Relaxed structures from a DFT study of these cases:
- an In vacancy with added H near the interface of amorphous HfO2 on amorphous In2O3
- an In vacancy near the interface of amorphous HfO2 on amorphous In2O3

They can include metastable forms and reference structures, such as a clean host or a free molecule. Learned potentials proposed many of the starting structures, and made any amorphous part.

A periodic cell (Hf40In51O158, charge +2, net moment 1 μB), relaxed in r2SCAN:
249
Lattice="11 0 0 0 11 0 0 0 26.2338" pbc="T T T"
O 10.869 9.462 0.023
Hf 7.702 8.129 0.193
Hf 5.587 5.448 0.338
O 9.506 7.127 0.274
O 5.834 9.465 0.253
O 10.971 4.551 0.49
In 1.845 5.625 0.513
In 9.777 0.187 0.593
O 1.073 0.767 0.56
O 3.897 6.421 0.577
O 7.714 0.871 0.724
O 2.704 3.637 0.987
O 2.728 9.546 1.181
In 0.759 2.791 1.272
In 5.75 0.331 1.394
In 4.385 8.278 1.423
O 3.797 1.237 1.592
O 8.656 9.353 1.646
O 6.502 7.2 1.663
O 9.904 1.934 1.844
In 10.671 8.364 1.903
In 7.946 2.871 2.04
O 5.589 4.589 2.123
O 1.493 7.206 2.116
In 2.15 0.137 2.451
O 6.13 2.003 2.64
In 4.203 3.039 2.702
O 1.117 5.077 2.888
O 8.263 4.743 3.004
O 0.24 10.178 3.09
O 1.417 2.029 3.211
O 5.65 10.138 3.216
In 7.502 9.14 3.326
O 4.292 7.503 3.42
In 6.509 5.929 3.464
In 10.149 5.368 3.567
O 9.998 7.472 3.705
In 10.334 1.425 3.861
In 2.482 6.466 3.906
O 8.305 2.019 4.089
O 3.541 4.492 4.189
O 7.172 7.562 4.531
O 2.745 10.56 4.465
In 6.406 0.94 4.551
O 4.405 1.992 4.641
O 10.497 3.466 4.58
In 1.605 3.646 4.651
In 4.313 9.05 4.881
O 7.972 10.428 4.883
In 0.881 9.626 5.072
O 6.477 4.986 5.42
O 2.315 8.068 5.356
In 8.369 3.59 5.514
O 1.364 5.589 5.634
In 8.994 7.515 5.645
O 10.783 0.507 5.654
O 9.332 5.489 5.69
In 4.86 3.684 5.83
In 3.266 0.877 6.087
O 5.186 10.668 6.137
O 6.745 2.377 6.206
O 1.894 2.583 6.412
O 10.422 8.887 6.446
In 9.073 10.577 6.601
O 4.704 7.864 6.665
In 10.838 4.981 7.098
In 2.718 6.727 7.082
In 6.105 6.274 7.173
O 7.651 7.844 7.209
O 4.261 5.145 7.276
O 9.71 3.107 7.359
In 0.413 1.593 7.511
O 4.261 2.271 7.485
O 1.968 10.876 7.493
In 6.073 1.296 7.826
In 5.881 9.251 7.854
O 7.521 10.739 8.03
O 1.664 5.059 8.201
O 10.239 0.07 8.333
O 10.188 6.532 8.359
In 3.034 3.595 8.539
In 0.388 9.189 8.54
O 7.346 5.09 8.61
O 1.806 7.702 8.683
O 4.847 10.821 8.977
In 8.333 7.135 9.135
O 6.062 7.592 9.16
O 1.593 2.132 9.339
In 8.755 3.442 9.312
In 2.768 0.307 9.454
O 6.693 2.289 9.57
O 9.626 8.844 9.731
In 0.765 6.065 9.81
O 10.544 4.302 9.863
In 8.811 10.81 9.937
O 4.084 4.061 10.245
In 6.079 4.392 10.191
O 1.403 10.015 10.308
O 9.415 1.762 10.578
O 6.882 9.893 10.671
In 5.721 0.7 10.789
In 0.438 2.888 11.086
O 3.731 0.894 11.236
O 7.998 7.162 11.244
O 3.721 7.354 11.181
In 5.824 7.856 11.236
O 7.878 4.124 11.261
O 1.659 4.859 11.524
O 0.499 7.291 11.531
In 2.181 8.607 11.554
O 5.801 5.77 11.798
In 9.659 8.305 11.88
In 3.685 5.379 11.968
O 8.743 10.196 12.039
In 8.326 2.423 12.378
O 6.671 1.125 12.524
O 1.232 1.911 12.81
O 10.196 3.704 12.764
In 7.766 5.638 12.807
In 3.295 2.054 12.865
In 0.231 5.579 12.995
O 4.395 3.707 13.151
O 5.705 8.788 13.158
In 7.18 10.261 13.434
O 9.517 6.756 13.48
O 2.892 9.024 13.452
O 10.859 9.257 13.487
O 9.22 1.622 14.07
O 7.187 3.576 14.089
O 3.948 6.112 14.17
Hf 0.009 2.608 14.435
O 1.206 4.331 14.417
O 3.66 0.925 14.536
O 6.745 6.06 14.586
In 2.081 10.464 14.645
Hf 4.386 8.138 14.686
Hf 5.38 4.375 14.798
O 0.858 6.809 14.766
O 8.477 9.132 14.856
O 6.848 0.41 15.214
Hf 10.242 8.084 15.232
O 0.51 0.651 15.285
Hf 7.931 2.3 15.574
Hf 2.393 5.54 15.563
O 9.659 3.672 15.67
O 1.09 8.851 15.716
O 3.501 3.869 15.898
O 5.941 8.406 15.884
O 3.674 9.795 16.019
Hf 4.85 0.635 16.177
O 5.84 2.678 16.192
O 9.206 6.578 16.323
O 3.273 7.243 16.338
Hf 7.067 6.909 16.426
O 0.906 2.352 16.459
O 9.075 0.922 16.638
Hf 8.022 10.196 16.583
O 5.617 5.413 16.685
O 10.042 9.524 16.946
Hf 9.344 4.766 17.291
Hf 0.004 0.737 17.445
O 1.674 5.051 17.388
Hf 2.277 8.583 17.414
O 7.969 3.284 17.47
O 6.141 10.709 17.494
O 3.613 1.194 17.622
Hf 2.545 3.136 17.641
O 7.8 8.427 17.747
O 1.464 10.417 17.917
Hf 6.179 4.04 17.975
O 0.634 7.531 18.136
O 7.569 5.67 18.228
O 4.341 3.474 18.539
O 10.565 4.459 18.794
Hf 9.899 8.631 18.83
O 8.41 10.428 18.833
O 1.434 1.714 18.904
O 10.031 1.58 19.07
Hf 6.511 9.688 19.149
O 3.177 9.067 19.198
Hf 2.886 0.185 19.383
Hf 1.164 5.844 19.371
O 5.803 7.848 19.384
O 3.106 6.285 19.573
O 2.09 3.908 19.65
O 9.029 7.194 19.895
O 4.919 10.752 19.927
Hf 0.195 2.951 20.141
O 6.09 4.474 20.071
Hf 7.113 6.399 20.199
O 10.454 9.904 20.256
Hf 8.89 0.619 20.451
Hf 4.048 3.691 20.523
Hf 3.999 7.671 20.521
O 7.167 1.805 20.612
O 0.475 7.433 20.659
O 3.619 1.726 20.782
O 7.141 10.242 21.08
O 0.247 4.923 21.198
O 1.891 10.76 21.2
O 8.393 5.141 21.289
O 9.545 2.504 21.361
Hf 5.588 0.789 21.549
O 5.452 6.647 21.513
Hf 0.819 9.105 21.744
Hf 7.422 3.495 21.838
Hf 9.868 6.535 21.842
O 1.056 2.479 22.005
O 3.164 4.728 22.001
O 7.783 7.594 22
O 2.759 8.073 22.053
O 5.335 2.864 22.154
O 9.299 0.124 22.386
O 9.997 8.522 22.654
O 4.226 10.924 22.739
Hf 2.438 1.06 22.828
Hf 8.028 9.553 22.888
Hf 1.289 4.444 23.027
O 6.441 4.776 23.215
O 0.636 6.456 23.229
Hf 10.212 1.791 23.286
Hf 6.462 6.795 23.372
O 6.761 0.319 23.527
O 8.191 2.781 23.519
Hf 4.425 4.382 23.617
O 6.154 8.823 23.658
O 0.785 0.582 23.81
O 2.984 2.801 23.827
O 1.146 9.017 23.842
O 9.201 6.268 23.907
O 4.537 6.423 23.97
Hf 2.615 7.298 24.007
O 10.752 3.648 24.055
O 2.475 5.21 24.534
Hf 5.019 10.298 24.532
Hf 10.467 7.849 24.689
O 8.588 9.015 24.81
O 3.119 0.393 24.89
O 3.525 8.884 24.934
O 9.345 1.128 25.02
Hf 7.415 1.774 25.095
In 9.396 4.754 25.363
O 6.87 6.55 25.423
O 4.972 3.869 25.515
O 5.473 1.118 25.584
O 1.281 7.35 25.643
Hf 1.792 10.031 25.581
In 3.566 2.21 25.869
O 7.817 3.612 26.2

A periodic cell (Hf40In51O158, charge +3), relaxed in r2SCAN:
249
Lattice="11 0 0 0 11 0 0 0 26.2338" pbc="T T T"
O 7.811 3.737 0.015
O 10.919 9.5 0.04
O 9.554 7.14 0.249
Hf 7.739 8.188 0.186
Hf 5.734 5.407 0.342
O 5.903 9.476 0.267
O 0.055 4.598 0.46
In 1.927 5.681 0.477
O 4.03 6.396 0.543
In 9.844 0.243 0.597
O 1.118 0.798 0.602
O 7.753 0.933 0.739
O 2.767 3.674 1.013
O 2.851 9.577 1.2
In 5.779 0.329 1.402
In 0.817 2.886 1.397
In 4.451 8.242 1.417
O 3.825 1.248 1.604
O 8.715 9.364 1.646
O 6.612 7.202 1.695
O 9.957 1.986 1.878
In 10.741 8.302 1.887
In 7.964 2.837 2.052
O 5.64 4.556 2.133
O 1.503 7.117 2.095
In 2.197 0.118 2.479
O 6.149 1.975 2.686
In 4.239 3.024 2.718
O 1.036 4.742 2.955
O 0.282 10.119 3.071
O 8.246 4.631 3.178
O 5.664 10.083 3.208
O 1.437 1.937 3.286
In 7.516 9.051 3.277
O 4.339 7.38 3.399
In 6.444 5.913 3.499
In 10.161 5.312 3.624
O 9.984 7.421 3.7
In 2.443 6.364 3.807
In 10.363 1.371 3.877
O 8.329 1.889 4.092
O 3.548 4.436 4.203
In 6.414 0.845 4.549
O 2.776 10.456 4.48
O 7.126 7.536 4.556
O 4.398 1.905 4.658
In 1.622 3.553 4.689
O 10.483 3.372 4.767
In 4.324 8.934 4.852
O 7.961 10.308 4.884
In 0.886 9.502 5.014
O 2.318 7.957 5.298
In 8.3 3.553 5.417
O 6.423 4.921 5.434
O 10.85 0.412 5.643
O 1.329 5.527 5.6
In 8.954 7.478 5.631
O 9.268 5.449 5.698
In 4.844 3.58 5.851
In 3.281 0.765 6.094
O 6.741 2.304 6.196
O 5.201 10.568 6.167
O 1.953 2.504 6.449
O 10.434 8.795 6.44
In 9.114 10.519 6.54
O 4.67 7.761 6.651
In 10.789 4.863 7.014
In 2.674 6.619 7.026
In 6.051 6.179 7.171
O 7.607 7.751 7.212
O 4.209 5.039 7.286
O 9.717 3 7.427
In 0.434 1.542 7.496
O 4.272 2.14 7.533
O 2.015 10.775 7.538
In 6.095 1.191 7.816
In 5.875 9.162 7.798
O 7.562 10.652 8.002
O 1.589 4.907 8.155
O 10.294 10.993 8.269
O 10.117 6.337 8.38
In 3.01 3.491 8.528
In 0.452 9.142 8.491
O 7.292 5 8.607
O 1.767 7.568 8.657
In 8.282 7.022 9.094
O 4.939 10.697 9.067
O 6.007 7.566 9.168
In 8.752 3.346 9.323
O 1.578 2.023 9.359
In 2.819 0.226 9.474
O 6.745 2.17 9.56
O 9.631 8.796 9.68
In 0.725 5.905 9.764
In 8.868 10.782 9.785
O 10.493 4.178 10.014
O 4.061 3.971 10.225
In 6.049 4.26 10.16
O 1.402 9.946 10.313
O 9.444 1.599 10.637
In 5.747 0.647 10.828
O 7.12 9.836 10.789
In 0.473 2.699 11.118
O 3.757 0.935 11.204
O 7.911 7.046 11.176
O 3.639 7.227 11.245
In 5.734 7.72 11.222
O 7.847 3.97 11.256
O 1.649 4.663 11.488
O 0.439 7.109 11.467
In 2.082 8.451 11.517
In 9.596 8.166 11.732
O 5.746 5.647 11.761
O 8.176 9.876 11.871
In 3.636 5.238 11.978
In 8.366 2.319 12.421
O 6.705 1.038 12.555
O 10.263 3.489 12.786
In 7.661 5.488 12.758
O 1.226 1.53 12.868
In 0.235 5.403 12.941
In 3.317 1.904 12.967
O 5.432 8.851 12.993
O 4.332 3.646 13.204
O 9.421 6.547 13.319
O 10.55 9.143 13.311
O 2.522 9.21 13.431
In 6.921 10.178 13.613
In 0.981 10.529 13.826
O 9.239 1.585 14.149
O 7.198 3.599 14.065
O 3.845 6.164 14.147
O 1.336 4.149 14.312
O 4.195 0.848 14.417
O 6.683 6.033 14.536
Hf 0.055 2.608 14.645
O 0.714 6.667 14.646
Hf 4.042 8.289 14.579
Hf 5.297 4.374 14.842
Hf 10.047 7.793 14.877
O 8.298 9.027 14.945
O 6.916 0.454 15.284
O 0.596 0.732 15.378
Hf 2.286 5.581 15.497
Hf 7.926 2.365 15.628
O 9.607 3.751 15.638
O 5.71 8.37 15.637
O 3.483 3.934 15.908
O 2.899 7.44 16.108
O 0.307 9.06 16.065
O 3.614 9.862 16.091
Hf 4.808 0.595 16.226
O 5.878 2.799 16.212
O 9.073 6.565 16.219
Hf 6.97 7.015 16.363
Hf 8.093 10.277 16.591
O 9.148 1.013 16.678
O 0.787 2.715 16.695
O 5.566 5.509 16.693
O 10.253 9.561 16.973
Hf 9.326 4.839 17.314
Hf 2.221 8.852 17.347
O 1.765 5.22 17.412
Hf 0.105 0.975 17.466
O 7.989 3.349 17.52
O 6.267 10.849 17.544
O 3.541 1.261 17.6
O 7.596 8.546 17.586
Hf 2.533 3.255 17.676
Hf 6.186 4.139 17.981
O 1.329 10.501 18.138
O 7.57 5.774 18.208
O 0.741 7.623 18.178
O 4.383 3.522 18.555
O 10.586 4.633 18.807
O 8.632 10.359 18.806
O 1.487 1.819 19.002
O 10.046 1.725 19.089
Hf 10.209 8.749 19.071
O 3.213 9.133 19.081
Hf 6.619 9.738 19.145
Hf 2.925 0.281 19.424
Hf 1.247 5.963 19.354
O 5.839 7.937 19.362
O 2.123 4.027 19.655
O 3.189 6.351 19.658
O 9.021 7.407 19.86
O 4.965 10.753 19.955
O 6.122 4.576 20.081
Hf 0.217 3.093 20.156
Hf 7.145 6.5 20.2
Hf 8.955 0.7 20.469
Hf 4.099 3.79 20.527
Hf 4.049 7.816 20.498
O 10.54 10.113 20.464
O 7.216 1.889 20.611
O 0.445 7.649 20.627
O 3.7 1.803 20.772
O 7.245 10.332 21.05
O 0.294 5.075 21.203
O 2.007 10.832 21.233
O 8.452 5.247 21.252
O 9.579 2.613 21.384
Hf 5.636 0.871 21.537
O 5.498 6.787 21.496
Hf 7.475 3.59 21.829
Hf 9.891 6.657 21.865
Hf 0.903 9.244 21.861
O 1.108 2.609 22.001
O 3.2 4.791 22.019
O 7.842 7.676 22.016
O 2.801 8.182 22.046
O 5.384 2.949 22.152
O 9.272 0.271 22.433
O 10.04 8.639 22.707
O 4.282 0.036 22.76
Hf 2.48 1.165 22.844
Hf 8.077 9.652 22.913
Hf 1.321 4.551 23.02
O 6.48 4.879 23.179
O 0.703 6.595 23.206
Hf 10.241 1.906 23.303
Hf 6.485 6.89 23.367
O 6.804 0.407 23.545
O 8.198 2.888 23.542
Hf 4.47 4.451 23.617
O 6.201 8.919 23.648
O 0.791 0.659 23.724
O 3.035 2.874 23.856
O 9.276 6.347 23.897
O 4.568 6.5 23.927
O 1.22 9.115 23.896
O 10.777 3.769 24.046
Hf 2.676 7.379 24
O 2.514 5.292 24.535
Hf 5.052 10.373 24.531
Hf 10.522 7.933 24.705
O 8.634 9.101 24.834
O 3.121 0.445 24.895
O 3.601 8.938 24.95
O 9.387 1.254 25.057
Hf 7.441 1.849 25.099
In 9.438 4.857 25.399
O 6.915 6.611 25.409
O 5.043 3.888 25.492
O 5.505 1.154 25.616
O 1.355 7.436 25.645
Hf 1.869 10.053 25.668
In 3.593 2.253 25.885

A periodic cell (Hf40In51O158, charge +2, net moment 1 μB), relaxed in r2SCAN:
249
Lattice="11 0 0 0 11 0 0 0 26.2338" pbc="T T T"
O 10.891 9.495 0.011
O 9.539 7.129 0.233
Hf 7.728 8.155 0.196
Hf 5.656 5.432 0.33
O 5.859 9.452 0.261
O 0.02 4.6 0.456
In 1.86 5.706 0.538
O 3.965 6.412 0.532
In 9.85 0.244 0.598
O 1.097 0.818 0.575
O 7.748 0.896 0.74
O 2.757 3.679 0.997
O 2.83 9.65 1.114
In 5.76 0.323 1.395
In 0.809 2.91 1.414
In 4.35 8.26 1.403
O 3.819 1.261 1.597
O 8.706 9.336 1.646
O 6.588 7.165 1.664
O 9.953 1.985 1.873
In 10.762 8.307 1.875
In 7.964 2.823 2.041
O 5.63 4.565 2.111
O 1.552 7.224 2.089
In 2.174 0.128 2.443
O 6.141 1.987 2.666
In 4.229 3.038 2.708
O 1.072 4.736 2.94
O 0.257 10.149 3.077
O 8.273 4.624 3.165
O 5.686 10.117 3.221
O 1.434 1.932 3.29
In 7.526 9.084 3.296
O 4.32 7.426 3.385
In 6.491 5.906 3.46
In 10.2 5.304 3.616
O 10.019 7.418 3.7
In 2.414 6.387 3.787
In 10.367 1.369 3.88
O 8.325 1.869 4.076
O 3.561 4.452 4.207
In 6.423 0.859 4.544
O 7.153 7.529 4.531
O 2.775 10.479 4.464
O 4.418 1.92 4.656
In 1.614 3.572 4.683
O 10.468 3.369 4.762
In 4.322 8.954 4.853
O 7.966 10.297 4.938
In 0.895 9.529 5.015
O 2.333 7.981 5.314
In 8.34 3.556 5.394
O 6.446 4.924 5.4
O 1.33 5.549 5.609
In 8.991 7.5 5.611
O 10.856 0.441 5.672
O 9.287 5.466 5.715
In 4.851 3.606 5.833
In 3.291 0.796 6.08
O 6.769 2.33 6.19
O 5.205 10.581 6.151
O 1.97 2.538 6.453
O 10.454 8.828 6.455
In 9.136 10.547 6.583
O 4.707 7.777 6.672
In 2.696 6.643 7.022
In 10.812 4.92 7.055
In 6.109 6.193 7.106
O 7.627 7.771 7.185
O 4.256 5.069 7.289
In 0.46 1.579 7.522
O 4.295 2.173 7.537
O 9.765 3.046 7.467
O 2.036 10.828 7.54
In 6.137 1.259 7.83
In 5.917 9.206 7.776
O 7.589 10.693 8.052
O 1.638 4.976 8.181
O 10.31 0.034 8.324
O 10.159 6.436 8.392
In 3.055 3.55 8.534
In 0.485 9.198 8.511
O 7.298 5.072 8.625
O 1.805 7.628 8.65
O 4.991 10.745 9.032
In 8.304 7.075 9.093
O 6.158 7.73 9.248
O 1.641 2.087 9.387
In 8.807 3.42 9.351
In 2.887 0.292 9.453
O 6.796 2.224 9.58
O 9.649 8.836 9.726
In 0.779 6.024 9.781
In 8.882 10.826 9.868
O 10.545 4.295 10.023
In 6.086 4.309 10.207
O 4.093 3.976 10.277
O 1.487 9.998 10.283
O 9.489 1.693 10.657
In 5.894 0.571 10.798
In 0.504 2.833 11.132
O 3.877 0.805 11.232
O 7.984 7.035 11.237
O 3.721 7.312 11.177
O 7.41 10.007 11.191
O 7.893 4.088 11.273
In 5.817 7.799 11.275
O 1.694 4.854 11.517
O 0.5 7.287 11.535
In 2.212 8.59 11.543
In 9.589 8.176 11.743
O 5.804 5.721 11.802
In 3.693 5.354 11.98
In 8.388 2.427 12.416
O 6.673 1.2 12.576
O 10.206 10.047 12.582
In 3.441 2.022 12.796
O 10.241 3.665 12.805
O 1.361 1.989 12.898
In 0.205 5.544 12.9
In 7.737 5.565 12.852
O 5.65 8.801 13.117
O 4.41 3.729 13.183
O 2.858 9.095 13.437
In 7.121 10.284 13.39
O 9.565 6.819 13.473
O 10.964 9.581 13.575
O 9.267 1.637 14.107
O 7.204 3.619 14.09
O 3.942 6.152 14.172
O 3.775 0.922 14.487
Hf 0.073 2.617 14.537
O 1.078 4.582 14.506
O 6.748 6.083 14.61
In 2.072 10.597 14.589
Hf 4.319 8.186 14.681
O 8.42 9.195 14.738
Hf 5.379 4.389 14.828
O 0.982 7.184 14.922
O 6.865 0.434 15.202
Hf 10.047 8.078 15.233
O 0.511 0.64 15.281
O 1.065 8.537 15.535
Hf 7.955 2.321 15.582
Hf 2.437 5.571 15.611
O 9.61 3.705 15.656
O 5.886 8.445 15.843
O 3.489 3.894 15.888
O 3.559 9.834 16.008
Hf 4.859 0.697 16.184
O 5.842 2.699 16.181
O 9.143 6.588 16.291
O 3.29 7.3 16.349
Hf 6.981 6.942 16.46
O 9.101 0.941 16.647
O 0.837 2.632 16.593
Hf 8.022 10.239 16.565
O 5.575 5.427 16.71
O 9.981 9.406 16.845
Hf 9.325 4.776 17.303
Hf 0.091 0.9 17.362
O 1.76 5.167 17.442
Hf 2.286 8.646 17.428
O 7.963 3.29 17.493
O 6.149 10.754 17.483
O 3.591 1.229 17.598
Hf 2.506 3.193 17.674
O 7.737 8.465 17.696
O 1.412 10.438 17.847
Hf 6.18 4.063 18.009
O 0.652 7.588 18.14
O 7.563 5.696 18.224
O 4.354 3.485 18.55
O 10.574 4.531 18.786
Hf 9.927 8.684 18.823
O 8.441 10.437 18.798
O 1.466 1.734 18.929
O 10.051 1.638 19.055
Hf 6.526 9.716 19.137
O 3.179 9.104 19.169
Hf 2.894 0.228 19.39
Hf 1.182 5.898 19.387
O 5.807 7.88 19.354
O 3.126 6.323 19.608
O 2.089 3.947 19.659
O 9.022 7.269 19.864
O 4.927 10.77 19.919
Hf 0.194 2.999 20.145
O 6.094 4.514 20.079
Hf 7.123 6.445 20.211
O 10.469 9.955 20.252
Hf 8.92 0.655 20.421
Hf 4.061 3.716 20.53
Hf 4.021 7.72 20.527
O 7.181 1.836 20.589
O 0.471 7.479 20.654
O 3.634 1.747 20.773
O 7.165 10.27 21.055
O 0.255 4.963 21.199
O 1.91 10.793 21.188
O 8.414 5.174 21.255
O 9.546 2.549 21.356
Hf 5.611 0.816 21.547
O 5.47 6.707 21.501
Hf 0.829 9.149 21.743
Hf 7.441 3.525 21.826
Hf 9.876 6.572 21.842
O 1.064 2.514 21.995
O 3.175 4.757 21.994
O 7.799 7.62 21.987
O 2.764 8.119 22.034
O 5.349 2.886 22.142
O 9.308 0.169 22.365
O 10.005 8.565 22.642
O 4.241 10.955 22.728
Hf 2.451 1.099 22.829
Hf 8.046 9.594 22.88
Hf 1.299 4.478 23.033
O 6.449 4.819 23.177
O 0.647 6.498 23.219
Hf 10.216 1.83 23.286
Hf 6.482 6.833 23.377
O 6.774 0.358 23.509
O 8.184 2.81 23.517
Hf 4.433 4.422 23.615
O 6.169 8.863 23.633
O 0.792 0.626 23.802
O 2.987 2.842 23.822
O 1.162 9.068 23.82
O 9.212 6.302 23.88
O 4.553 6.462 23.94
O 10.744 3.692 24.033
Hf 2.629 7.336 23.991
O 2.495 5.252 24.524
Hf 5.031 10.325 24.524
Hf 10.488 7.893 24.673
O 8.598 9.04 24.796
O 3.133 0.439 24.866
O 3.546 8.921 24.903
O 9.351 1.155 25.017
Hf 7.428 1.807 25.103
In 9.426 4.816 25.378
O 6.898 6.574 25.408
O 5.014 3.87 25.489
O 5.497 1.122 25.597
O 1.312 7.414 25.615
Hf 1.81 10.074 25.577
In 3.564 2.239 25.877
O 7.833 3.656 26.217

A periodic cell (Hf40In51O158, charge +2, net moment 1 μB), relaxed in r2SCAN:
249
Lattice="11 0 0 0 11 0 0 0 26.2338" pbc="T T T"
O 10.895 9.496 0.017
O 9.533 7.145 0.244
Hf 7.733 8.171 0.202
Hf 5.577 5.465 0.29
O 5.858 9.472 0.254
O 0 4.598 0.452
In 9.853 0.243 0.585
O 1.11 0.821 0.562
In 1.822 5.72 0.584
O 3.909 6.453 0.558
O 7.753 0.885 0.732
O 2.755 3.684 0.986
O 2.833 9.654 1.115
In 5.767 0.336 1.387
In 0.811 2.904 1.39
In 4.372 8.289 1.432
O 3.826 1.268 1.59
O 6.556 7.243 1.694
O 8.698 9.348 1.667
O 9.963 1.979 1.852
In 10.738 8.339 1.893
In 7.98 2.823 2.008
O 5.621 4.599 2.067
O 1.511 7.254 2.119
In 2.184 0.136 2.437
O 6.147 2.015 2.641
In 4.236 3.058 2.683
O 1.08 4.759 2.911
O 8.294 4.632 3.106
O 0.257 10.18 3.095
O 5.694 10.137 3.233
O 1.439 1.941 3.275
In 7.517 9.065 3.32
In 6.54 5.898 3.414
O 4.295 7.466 3.409
In 10.204 5.324 3.586
O 9.962 7.433 3.691
In 2.413 6.421 3.797
In 10.377 1.361 3.859
O 8.336 1.867 4.044
O 3.564 4.463 4.186
In 6.436 0.877 4.516
O 2.788 10.499 4.462
O 4.43 1.925 4.633
O 7.129 7.507 4.564
O 10.475 3.378 4.728
In 1.617 3.589 4.652
In 4.321 8.978 4.884
In 0.908 9.572 5.039
O 7.946 10.295 4.971
O 6.462 4.897 5.34
O 2.334 8.011 5.344
In 8.368 3.543 5.381
O 1.336 5.565 5.584
In 8.996 7.507 5.632
O 10.828 0.462 5.675
O 9.283 5.47 5.68
In 4.85 3.618 5.807
In 3.289 0.832 6.067
O 6.786 2.33 6.158
O 5.212 10.615 6.204
O 1.959 2.564 6.432
O 10.45 8.849 6.444
In 9.117 10.554 6.617
O 4.723 7.816 6.71
In 10.816 4.935 7.026
In 6.147 6.225 6.973
In 2.706 6.646 7.021
O 4.279 5.104 7.247
O 7.61 7.808 7.195
O 9.736 3.074 7.438
In 0.438 1.603 7.495
O 4.299 2.209 7.503
O 2.03 10.847 7.498
In 6.138 1.26 7.779
In 5.909 9.249 7.825
O 7.597 10.725 8.141
O 1.632 4.986 8.169
O 10.323 0.047 8.325
O 10.161 6.459 8.321
In 3.047 3.564 8.508
In 0.477 9.173 8.483
O 7.283 5.174 8.573
O 1.82 7.625 8.634
In 8.326 7.121 9.102
O 4.968 10.847 9.096
O 1.595 2.122 9.347
In 8.785 3.459 9.328
In 2.818 0.314 9.432
O 6.268 7.966 9.391
O 6.734 2.355 9.483
O 9.689 8.803 9.667
In 0.755 6.059 9.758
In 8.961 10.818 9.925
O 10.505 4.356 10.009
In 6.081 4.438 10.141
O 4.105 4.01 10.231
O 1.504 9.961 10.234
O 9.487 1.748 10.61
In 5.67 0.971 10.745
In 0.465 2.884 11.104
O 3.699 0.981 11.23
O 7.845 4.061 11.241
O 8.025 6.964 11.23
O 3.688 7.292 11.181
In 5.785 7.745 11.345
O 1.669 4.833 11.511
O 0.477 7.287 11.525
In 2.184 8.597 11.578
O 8.293 9.921 11.697
O 5.79 5.7 11.833
In 9.562 8.238 11.773
In 3.668 5.329 11.966
O 6.733 1.074 12.413
In 8.388 2.414 12.394
O 10.176 3.694 12.806
In 7.792 5.532 12.843
O 1.243 2.019 12.889
In 3.286 2.075 12.902
In 0.182 5.554 12.896
O 0.542 10.052 12.967
O 5.708 8.795 13.131
O 4.405 3.705 13.159
O 2.957 9.058 13.446
O 10.54 9.327 13.423
In 7.192 10.25 13.426
O 9.554 6.776 13.518
O 9.242 1.609 14.093
O 7.172 3.552 14.052
O 3.957 6.117 14.176
O 3.747 0.905 14.499
Hf 0.029 2.608 14.549
O 1.062 4.572 14.498
O 6.777 6.039 14.603
In 2.08 10.54 14.621
Hf 4.342 8.143 14.692
Hf 5.383 4.376 14.807
O 1 7.199 14.896
O 8.362 9.076 14.862
O 6.865 0.413 15.184
O 0.527 0.642 15.296
Hf 10.053 8.04 15.28
O 1.074 8.554 15.516
Hf 7.934 2.3 15.581
O 9.561 3.697 15.645
Hf 2.429 5.552 15.603
O 3.475 3.869 15.869
O 5.877 8.405 15.888
O 3.586 9.814 16.031
Hf 4.851 0.667 16.188
O 5.833 2.682 16.175
O 9.177 6.551 16.344
O 3.279 7.281 16.34
Hf 7.011 6.922 16.449
O 9.099 0.927 16.637
O 0.792 2.644 16.614
Hf 8.027 10.218 16.592
O 5.584 5.412 16.691
O 10.004 9.412 16.876
Hf 0.091 0.869 17.35
Hf 9.316 4.734 17.323
O 1.763 5.155 17.44
Hf 2.297 8.625 17.44
O 7.946 3.254 17.507
O 6.151 10.738 17.482
O 3.59 1.22 17.594
Hf 2.492 3.173 17.665
O 7.748 8.438 17.727
O 1.438 10.422 17.846
Hf 6.167 4.048 17.999
O 0.656 7.573 18.139
O 7.557 5.672 18.226
O 4.34 3.479 18.542
O 10.575 4.514 18.798
Hf 9.926 8.66 18.835
O 8.431 10.424 18.806
O 1.467 1.712 18.926
O 10.051 1.619 19.051
Hf 6.518 9.698 19.145
O 3.183 9.074 19.187
Hf 2.891 0.208 19.388
Hf 1.182 5.88 19.388
O 5.803 7.864 19.385
O 3.13 6.293 19.618
O 2.082 3.928 19.655
O 9.032 7.231 19.873
O 4.924 10.769 19.907
Hf 0.196 2.977 20.141
O 6.086 4.501 20.075
Hf 7.12 6.426 20.212
O 10.469 9.935 20.256
Hf 8.917 0.645 20.417
Hf 4.053 3.706 20.522
Hf 4.02 7.686 20.55
O 7.179 1.821 20.587
O 0.477 7.465 20.658
O 3.627 1.735 20.775
O 7.153 10.255 21.057
O 0.257 4.951 21.203
O 1.912 10.771 21.189
O 9.546 2.535 21.349
O 8.406 5.159 21.267
Hf 5.605 0.804 21.54
O 5.471 6.676 21.531
Hf 7.438 3.507 21.824
Hf 9.874 6.557 21.844
Hf 0.83 9.132 21.751
O 1.062 2.496 21.995
O 3.174 4.75 21.992
O 7.798 7.614 21.981
O 5.346 2.876 22.138
O 2.764 8.086 22.057
O 9.307 0.154 22.359
O 10.003 8.551 22.647
O 4.242 10.934 22.721
Hf 2.456 1.085 22.823
Hf 8.042 9.581 22.876
Hf 1.298 4.467 23.035
O 6.459 4.792 23.198
O 0.619 6.477 23.24
Hf 10.221 1.811 23.274
Hf 6.518 6.805 23.394
O 6.772 0.337 23.501
O 8.191 2.784 23.503
Hf 4.435 4.408 23.605
O 6.176 8.837 23.646
O 0.797 0.603 23.794
O 2.985 2.831 23.817
O 1.161 9.046 23.829
O 9.168 6.3 23.884
O 10.742 3.674 24.029
O 4.584 6.435 24.002
Hf 2.636 7.318 24.016
O 2.496 5.242 24.516
Hf 5.037 10.313 24.522
Hf 10.483 7.883 24.681
O 8.601 9.044 24.8
O 3.139 0.428 24.858
O 3.548 8.912 24.906
O 9.356 1.132 25.002
Hf 7.434 1.788 25.09
In 9.417 4.794 25.356
O 6.899 6.574 25.444
O 4.996 3.867 25.489
O 5.498 1.123 25.583
O 1.304 7.4 25.624
Hf 1.815 10.069 25.573
In 3.559 2.231 25.869
O 7.856 3.615 26.186
